First-principles data

r2SCAN+rVV10 predicts that a vacuum-separated HfO<sub>2</sub> (101) slab containing 5 cation planes and constructed from the tetragonal structure (space group P42/nmc) (indexed on a 3.6 × 3.6 × 5.2 Å cell, with 4 × (O replaced by 2 F) on each face per 45 Å² cell) (remark: not checked against measurements) has a polymorph energy of the bulk from which the slab was cut, measured from the monoclinic (P21/c) bulk of 127.8 meV per cation.
HSE06 on r2SCAN+rVV10 geometries predicts that a vacuum-separated Hf<sub>0.5</sub>Zr<sub>0.5</sub>O<sub>2</sub> (112) slab containing 4 cation planes and constructed from the tetragonal structure (space group P42/nmc) (indexed on a 3.6 × 3.6 × 5.2 Å cell, Hf and Zr in alternate planes, bare) (remark: not checked against measurements) has a polymorph energy of the bulk from which the slab was cut, measured from the monoclinic (P21/c) bulk of 124.8 meV per cation.
PBEsol on r2SCAN+rVV10 geometries gives a free-standing (001) slab of polar orthorhombic (Pca21) ZrO<sub>2</sub> with 4 cation layers (polar axis c, 1×2 cell, with 1 × (O²⁻ added on the positive face and O²⁻ taken off on the negative face) per 53 Å² cell) (remark: not checked against measurements) a polymorph energy of the bulk from which the slab was cut, measured from the monoclinic (P21/c) bulk of 52.3 meV per cation.